{"formula": "an SnS-type monolayer of SnS", "case": "at -1% biaxial strain, uniform polarization reversal at fixed lattice", "xc": "r2SCAN", "remark": "not checked against measurements", "FE switching barrier height [meV per 4-atom cell]": 143.47}